Simulation summary

[r²SCAN on r²SCAN+rVV10 geometries] α-cristobalite-type SiO2(101) with 4.9 CH3/nm² attached to surface silicon atoms, C atom (in C5H8O2; bonded to 2 C and O) of reacted acetylacetone (enol) (turned into C6H11O2 (with CH3 from the slab, on Si)), at a coverage of 0.61/nm² (remark: other products may be lower): C Bader charge (ground state) = 0.28 e, final-state partial charge on C from Bader analysis, including the charge of the core hole = -0.61 e, extra electrons in the adsorbate's Bader volumes with the core hole relative to the ground state (overestimate of charge transfer) = 0.21
[DFT-LDA] anatase TiO2 with 1 Ca for Ti and 2 interstitial H in 8 formula units, lowest arrangement found, stress-free, space group P1, the ideal anatase cell's axes a ≤ b (remark: not checked against measurements; includes local shifts around the defects): average a-axis polar displacement of titanium atoms = 0.003 Å, average Ti polar off-centering along b = 0.037 Å, mean polar displacement Δ_Ti along c = 0.050 Å, ionic polarisation using formal charges = 8.7 μC/cm²
[RPBE//rev-vdW-DF2] reaction HN(CH3)2* → N(CH3)2* + H* on Si-terminated tetragonal MoSi2(112) precovered with 2.4 N(CH3)2 per nm², slab area 1.24 × 10⁻¹⁴ cm² per cell (remark: not checked against measurements): surface reaction energy ΔE, each adsorbate in its own cell = -0.24 eV
[LAK on r²SCAN+rVV10 geometries] 2H-MoSe2 (P63/mmc) containing 2.0×10²¹ cm⁻³ substitutional As_Se defects (6.25% of Se sites), non-SOC calculation, bulk layered phase, ordered array of charge-neutral dopants, undoped lattice constants from r2SCAN+rVV10 (remark: the same calculation in HSE06 missed its lab check): calculated hole-induced band gap change in the pristine host (jellium model, equal carrier density) = 0.002 eV
[r²SCAN] amorphous mixed oxide of indium, gallium and zinc in the atomic proportions 2:2:1, O atom (bonded to 1 In, 1 Ga and 2 Zn at 1.87 to 2.33 Å), sample 6, generated by quenching, no defect introduced (remark: such values missed their lab check; a learned potential made the glass): electric quadrupole coupling constant C_Q of the O-17 nucleus = 4.06 MHz, quadrupolar asymmetry parameter ηQ = 0.76
[r²SCAN on PBEsol geometries] TaN (Fm-3m), randomly placed C atoms on N sites, 2.9 per 100 lattice sites, or 6% of the N sites (remark: the perfect host distorts too): approximate Ta share of the projected DOS at the Fermi level = 87 %, approximate N share of the projected DOS at the Fermi level = 12 %, approximate C share of the projected DOS at the Fermi level = 1 %
[DD-PBE0 on HSE06 geometries] alpha-gallium nitride, P–F defect pair (P(N)–F(i)), charge 0, spin 1/2, about Cs symmetry, nucleus: Ga with 3 N at 1.94 Å and 1 P at 2.25 Å, 2.25 Å from the atom with the most spin, mean of 2 alike (remark: this charge is never the stable one; the isotropic part lacks core polarization): Fermi contact term for ⁶⁹Ga = -11.4 MHz, anisotropic part (A∥ − a_iso)/2 of the ⁶⁹Ga hyperfine interaction = 2.69 MHz
[r²SCAN+rVV10] HfO2 with the monoclinic P21/c structure, Pb acceptors on 3.12% of the cation sublattice, O-site vacancies (1.56%) providing charge compensation, stress-free, Hf31PbO63 SQS supercell, one configuration (remark: not checked against measurements): energy difference from the polar Pca2_1 phase, E − E(Pca2_1) = -29.4 meV per formula unit
[r²SCAN] 4H-silicon carbide (P63mc), interstitial Pd diffusion, path: the lowest for long-range travel within one plane, charge 0 (remark: a rival form or path lies close; not checked against measurements): migration volume ΔVm = ∂Em/∂P = 2.5 Å³, ∂Em/∂ε_biax in the (001) plane, tensile strain positive = -35 meV/%, lower limit over orientations of the slope of hopping barrier versus tensile strain, uniaxial loading along [100] = -121 meV/%, highest change in migration barrier per unit tensile strain over all orientations, uniaxial stress along [100] = 135 meV/%
[r²SCAN] Sn at the coincidence interface of Cu(111) with Ru(0001), substituting for Cu 3.2 Å from the interface plane, one solute atom per 0.72 nm², matched at 13:12 surface cells, rotated by 16.1°, Ru strained by -2.7% and -2.7% (remark: not checked against measurements; an idealized interface, with no sites tried inside the Ru): segregation energy relative to a substitutional site in bulk Cu (negative = favorable segregation) = -0.05 eV
[scalar-relativistic r²SCAN] an isolated pair of neutral Sr and La atoms, lowest electronic state found: energy separation of the two lowest-lying electronic configurations found at an internuclear distance of 2 Å = 0.46 eV, energy separation of the two lowest-lying electronic configurations found at an internuclear distance of 2.2 Å = 0.31 eV, energy separation of the two lowest-lying electronic configurations found at an internuclear distance of 2.4 Å = 0.14 eV, energy separation of the two lowest-lying electronic configurations found at an internuclear distance of 2.6 Å = 0.02 eV, energy separation of the two lowest-lying electronic configurations found at an internuclear distance of 2.8 Å = 0.03 eV, energy separation of the two lowest-lying electronic configurations found at an internuclear distance of 3 Å = 0.01 eV
[r²SCAN] amorphous InGaZnO4 of low density (5.24 g/cm³), O atom (bonded to 2 In and 1 Zn; 3.55 Å from the defect) at an O vacancy holding two H (charge 0; as two H on metals; the missing O was bonded to 2 In and 2 Zn; nearest metals In at 1.9 Å, In at 2.2 Å, Zn at 2.3 Å, Zn at 2.3 Å and Ga at 3.4 Å) (remark: not checked against measurements; a learned potential made the glass; with the core hole its sign may differ): initial-state contribution to the O 1s binding energy shift from the average over O atoms in the defect-free film = -0.74 eV, O 1s binding energy shift in the initial-state approximation, relative to the same atom without the defect = 0.00 eV
[ωB97X-D3(BJ)] the gas-phase protolysis MoCl4 + HN(CH3)2 → Mo(N(CH3)2)Cl3 + HCl: molar reaction entropy ΔrS at T = 298 K and p = 1 bar = -6.0 J/(mol K), zero-point energy correction to the reaction enthalpy = -13.0 kJ/mol
[r²SCAN with semicore states] amorphous mixed oxide of indium, gallium and zinc in the atomic proportions 5:1:6, O atom (bonded to 2 In and 2 Zn at 1.95 to 2.40 Å), sample 1, generated by quenching, no defect introduced (remark: such values missed their lab check; a learned potential made the glass): electric quadrupole coupling constant C_Q of the O-17 nucleus = 4.18 MHz
[RPBE//rev-vdW-DF2] Ta(CH3O)3(a) → Ta(CH3O)2(a) + CH3O(a) at the Al-terminated Al3Ta(110) surface: forward barrier Ea,fwd, referenced to the adsorbed reactant = 0.64 eV
[harmonic transition-state theory on rev-vdW-DF2] HCHO* dissociation to HCO* + H* on the CoAl(110) surface exposing both Al and Co (remark: this method missed its lab check on barriers): log10 of the rate constant of the forward reaction in s⁻¹ at 200 °C = 13.0, log10 of the rate constant of the forward reaction in s⁻¹ at 300 °C = 13.1, log10 of the rate constant of the forward reaction in s⁻¹ at 400 °C = 13.1, lg(k_rev/s⁻¹) at 300 °C, site-normalised, unit coverages = 7.6, log10 of the reactive sticking coefficient at 300 °C = 0.0